Compound	Case	Functional	Density of states within about 0.2 eV of the Fermi level [states/eV per atom]
NiAl	(110)-oriented slab, thickness ≈ 14 Å	DFT-PBEsol	0.496